Calculations on ordered Sn0.4Si0.5Ge0.1 (space group Imm2) with r²SCAN yield an E_form of 0.14 eV/atom. Calculations on NbRuAs (space group F-43m) with r²SCAN yield an E_form of -0.61 eV/atom. Calculations on BaLaCoSe4 (space group I4mm) with HSE06 yield an E_form of -1.45 eV/atom. Calculations on ordered Ba0.5Sr0.5Zn2 (space group P6/mmm) with r²SCAN yield an E_form of -0.22 eV/atom. With LDA, we obtain for Ti3GaB4 (space group Pmmm) (remark: doubtful: it includes the strain energy of another functional's geometry) an E_form of -0.91 eV/atom. With GGA-PBEsol, we obtain for CsCu3Se2 (space group P-3m1) an E_form of -0.39 eV/atom. With HSE06, we obtain for Cs6OTe2 (space group Fm-3m) an E_form of -1.10 eV/atom. With r²SCAN, we obtain for InBPAs (space group Pmm2) an E_form of 0.04 eV/atom. Calculations on In4BSb5 (space group R3m) with HSE06 yield an E_form of 0.08 eV/atom. Calculations on TiSeHI (space group R3m) with rVV10 yield an E_form of -0.79 eV/atom. Calculations on Nb4AsP3 (space group Cm) with r2SCAN+SOC yield an E_form of -1.03 eV/atom. With GGA-PBEsol, we obtain for Mg3Au4Al (space group P4/mmm) an E_form of -0.54 eV/atom. With SCAN+rVV10, we obtain for MnFeAuAl3 (space group I4/mmm) (remark: doubtful) an E_form of -0.37 eV/atom. With r²SCAN, we obtain for ordered In0.4Ga0.6As0.6Sb0.4 (space group R3m) an E_form of -0.29 eV/atom. Calculations on ordered PbSe1.25S0.75 (space group Cm) with LDA (remark: doubtful: it includes the strain energy of another functional's geometry) yield an E_form of -0.02 eV/atom. With SCAN, we obtain for ZrRuAl2 (space group F-43m) an E_form of -0.63 eV/atom.